Computed values

RPBE//r²SCAN+rVV10 gives the etch step *YF3 + *O + HF(g) + H2O(g) → *YF3-F + *O-H + H2O(g) (HF splitting its H-F bond over YF3 and O, with H2O as the proton's relay) on fluorinated bixbyite Y2O3(111), with 9.3 F per nm² (1.94 nm² cell) (remark: not checked against measurements; an adsorbed atom ends beneath the surface; the surface has many forms, and lower ones may exist) an energy of the separated products relative to the separated reactants for the best site found of -0.17 eV.
r2SCAN predicts that an O atom (bonded to 4 In; 3.04 Å from the defect) at an O vacancy with one H 2.3 Å away (charge -1; as H on metal; the missing O was bonded to 4 In; the metals nearest to the vacant site are Ga at 1.6 Å, In at 2.2 Å, In at 2.3 Å, In at 2.6 Å and In at 3.7 Å) in amorphous oxide of In and Ga in the atomic ratio 3:1 (remark: such values missed their lab check; a learned potential made the glass; it may ionize in a larger cell; metals trap two of the electrons, and in HSE06 such forms are almost never as stable as charge +1) has a nuclear quadrupole coupling constant C_Q of ¹⁷O of 1.64 MHz and a quadrupolar asymmetry of 0.48.
DD-PBE0 on HSE06 geometries gives a germanium-for-phosphorus substitution in gallium monophosphide (GaP) (charge 0, spin 1/2, about C1 symmetry, nucleus: P with 4 Ga at 2.36 to 2.39 Å, 3.8 Å from the atom with the most spin) (remark: sensitive to the k-mesh; the isotropic part lacks core polarization) an isotropic ³¹P hyperfine coupling constant of 28.7 MHz and an anisotropic part of the ³¹P hyperfine tensor, (A∥ − a_iso)/2 of 21.8 MHz.
RPBE on rescaled r²SCAN geometries predicts that a substrate-free layer, 1.3 nm thick, parallel to the (0001) plane of tantalum(III) nitride (TaN) (P-6m2) (9 atomic layers thick, Ta-terminated top and bottom, top side covered with 6.7 ordered O adatoms per nm², current in the [1-100] direction at 300 K) (remark: not checked against measurements; a slightly lower magnetic state may exist; for the clean film: functionals differ widely on its moments) has a ballistic conductance relative to the clean film along the same crystal direction of 0.896.
r²SCAN ΔSCF on r²SCAN+rVV10 geometries gives a surface Al atom (bonded to 3 Al, and to C and Zn of the adsorbate; 1.7 Å above the adsorbate-free surface's top heavy atom) beside the adsorbed product of the step ZnEt* → Zn* + Et* (earlier: ZnEt2 dissociates at its bond to Et) on bare Al(111) (coverage 0.91 per nm²) (remark: its lab check passed, but had no case like this; the product may have lower forms) an Al 2p3/2 binding energy (referenced to the Fermi level, calibrated to one measured line) of 72.30 eV, an Al 2p3/2 relative binding energy (substrate line set to zero) of -0.35 eV, an Al 2p3/2 XPS shift due to initial-state effects, measured from the substrate's own peak of -0.37 eV and a final-state (screening) contribution to the Al 2p3/2 binding energy shift from the substrate line of 0.02 eV.
TASK predicts that C on O's site with added H near the interface of amorphous SiO2 on amorphous InGaZnO4 (model 2) (3.7 Å into the amorphous InGaZnO4 from interface 1) (remark: one site in one model; a metastable level in HSE06; the glass itself may hold the carrier; includes a wider rearrangement of the stack; an unsure charge correction; the same calculation in HSE06 missed its lab check) has a (+3/+2) charge transition level above the a-InGaZnO4 VBM of 2.15 eV.
r²SCAN on r²SCAN+rVV10 geometries predicts that an O atom (bonded to O, and to N of the surface) of intact adsorbed O3 on aminated m-HfO2(001) (3.8 μ-NH2 nm⁻², 3.8 μ-OH nm⁻²) (adsorbate coverage of 0.95 per nm²) (remark: the surface is metastable, as it has a lower form; at best metastable, as a reacted form is lower; a bond of the surface opens) has a ground-state Bader charge of O of -0.23 e.
RPBE//rev-vdW-DF2 gives CHOH on O-precovered Ru(0001) (5.9 O/nm²) (in-plane cell area 1.02 nm²) (remark: the same calculation in rev-vdW-DF2 missed its lab check on clean surfaces; an adsorbed state may be short-lived) a change in adsorption energy relative to the clean surface (positive = weaker binding) of 0.11 eV.